compound; space group; theory; remark; result
Ba2MgUO6; Fm-3m; r2SCAN + SOC; "The undoped crystal's own electrons and holes change the coefficient by 10 μV/K or more up to 10¹⁸ per cm³ at 900 K, and the second set's often at heavier doping and lower temperature too. Those values hang on the gap, and on giving electrons and holes the same relaxation time. r2SCAN usually makes a gap too narrow. HSE06 gives these bands a gap of 3.63 eV; The electrons are so heavy that they may hop rather than move in bands, which the calculation assumes"; thermoelectric power of the undoped crystal at 900 K 1183 μV K⁻¹
stannous tungstate (SnWO4); Pnna; HSE06 + SOC; -; "Seebeck tensor component S_aa at 900 K without doping -563 μV K⁻¹; intrinsic S_bb(900 K) 1254 μV K⁻¹; S_c (undoped, 900 K) -288 μV K⁻¹"
tungsten digermanide (WGe2); Pnma; r2SCAN + SOC; The undoped crystal's own electrons and holes change the coefficient by 10 μV/K or more up to 10²¹ per cm³ at 300 K, up to 10²¹ at 600 K and up to 10²¹ at 900 K, and the second set's often at heavier doping and lower temperature too. Those values hang on the overlap, and on giving electrons and holes the same relaxation time. HSE06 gives these bands no gap; "thermoelectric power of the undoped crystal at 300 K 7 μV K⁻¹; thermoelectric power of the undoped crystal at 900 K 5 μV K⁻¹"
K3Ag3As2; R-3m; r2SCAN + SOC; -; S_c (undoped, 600 K) 234 μV K⁻¹
ZrCuSiAs; P4/nmm; HSE06 + SOC; -; thermoelectric power of the undoped crystal at 300 K -6 μV K⁻¹
CaBi2O5; Cmcm; r2SCAN + SOC; The undoped crystal's own electrons and holes change the coefficient by 10 μV/K or more up to 10²¹ per cm³ at 300 K, up to 10²¹ at 600 K and up to 10²¹ at 900 K, and the second set's often at heavier doping and lower temperature too. Those values, of which some even have their sign reversed, hang on the overlap, and on giving electrons and holes the same relaxation time. r2SCAN can close a real gap. HSE06 gives these bands no gap; Seebeck tensor component S_aa at 300 K without doping -2 μV K⁻¹
Sc2Pt3Si2; Pbam; r2SCAN + SOC; The undoped crystal's own electrons and holes change the coefficient by 10 μV/K or more up to 10²¹ per cm³ at 300 K, up to 10²¹ at 600 K and up to 10²¹ at 900 K, and the second set's often at heavier doping and lower temperature too. Those values hang on the overlap, and on giving electrons and holes the same relaxation time. HSE06 gives these bands no gap; thermoelectric power of the undoped crystal at 300 K 9 μV K⁻¹
SrAgBi; P63/mmc; r2SCAN + SOC; The undoped crystal's own electrons and holes change the coefficient by 10 μV/K or more up to 10¹⁹ per cm³ at 300 K, up to 10²⁰ at 600 K and up to 10²⁰ at 900 K, and the second set's often at heavier doping and lower temperature too. Those values, of which some even have their sign reversed, hang on the overlap, and on giving electrons and holes the same relaxation time. r2SCAN can close a real gap; S_c (undoped, 900 K) -27 μV K⁻¹